{"formula": "rock-salt BaO", "sg": "Fm-3m", "xc": "r²SCAN+D4", "zone-centre transverse optical phonon frequency [cm⁻¹]": 106, "experiment": "zone-centre TO phonon = 146 cm⁻¹"}
{"formula": "MnSO4 (manganese sulfate)", "sg": "Cmcm", "xc": "rVV10", "ΔE_f [eV atom⁻¹]": -1.47, "experiment": "formation enthalpy = -254.6 kcal/mol (298 K, evaluated from literature data)"}
{"formula": "calcite calcium carbonate", "xc": "revPBE", "incompressibility [GPa]": 66, "experiment": "bulk modulus = 71 GPa (calcite)"}
{"formula": "Th3P4-type La3Se4", "xc": "vdW-DF-cx", "magnetization M [μB per atom]": 0.00}